Computed values

trigonal Cl6ErSm in #147 was studied in r2SCAN (remark: 4f moments left out), where its net spin moment equals 0.00 μ_B/atom. monoclinic copper disulfide in #4 was studied in PBE, where its net spin moment equals 0.00 μ_B/atom. Within PBE, CuSiNS in Pca21 is found to have a net spin moment of 0.00 μ_B/atom. orthorhombic AlKSn5 in #36 was studied in PBE, where its net spin moment equals 0.00 μ_B/atom. Within PBEsol, tetragonal AcO6Ra2Sb in #87 is found to have a net spin moment of 0.00 μ_B/atom. Within r2SCAN, Mg2Ni5CuB in I4/mmm is found to have a net spin moment of 0.00 μ_B/atom. Within r2SCAN, cubic AlCoNiSc in #216 (remark: the magnetic order is undecided) is found to have a net spin moment of 0.00 μ_B/atom. orthorhombic BNb2SiTa in #26 was studied in PBE, where its net spin moment equals 0.00 μ_B/atom. Within r2SCAN, triclinic Cu2Na2O11Si4 in #2 is found to have a net spin moment of 0.00 μ_B/atom. BaCd2As2 in Pnma was studied in PBE, where its net spin moment equals 0.00 μ_B/atom. tetragonal BCoNU in #129 was studied in r2SCAN, where its net spin moment equals 0.00 μ_B/atom. Within PBEsol, orthorhombic CoGaSc in #63 is found to have a net spin moment of 0.00 μ_B/atom. Within r2SCAN, orthorhombic NaNiP2Rb in #63 is found to have a net spin moment of 0.00 μ_B/atom. tetragonal Li2N2Si in #137 was studied in r2SCAN, where its net spin moment equals 0.00 μ_B/atom. monoclinic AsEu2Li2Sb in #11 was studied in r2SCAN, where its net spin moment equals 2.33 μ_B/atom. Cs2MgI2Cl4 in P4/mmm was studied in r2SCAN+rVV10, where its net spin moment equals 0.00 μ_B/atom. Within PBE, CsCl-type zirconium cobalt is found to have a net spin moment of 0.47 μ_B/atom. Within PBE, orthorhombic Al2I7Na in #43 is found to have a net spin moment of 0.00 μ_B/atom. Within r2SCAN+rVV10, Sn2P2S6 in Cmc21 is found to have a net spin moment of 0.00 μ_B/atom. orthorhombic Bi2K2Pd in #63 was studied in PBE, where its net spin moment equals 0.00 μ_B/atom. Within r2SCAN+rVV10, K2Ba4S5 in P2/m is found to have a net spin moment of 0.00 μ_B/atom. LaScOS2 in P21/m was studied in r2SCAN+rVV10, where its net spin moment equals 0.00 μ_B/atom. Within r2SCAN+rVV10, Cu2CdSnTe4 in I-42m is found to have a net spin moment of 0.00 μ_B/atom. triclinic Cl3Co8O17P4 in #1 was studied in r2SCAN+U (remark: the magnetic order is undecided), where its net spin moment equals 0.16 μ_B/atom.